First-principles data

At the r²SCAN-L level, CaZrTi2O7 (calcium zirconium titanium oxide) (C2) shows an electron effective mass m* of 2.86 m₀.

At the r²SCAN+rVV10 level, SrGe2I6 (C2/m) (+2% biaxial strain in the (001) plane) shows an electron effective mass m* of 0.52 m₀.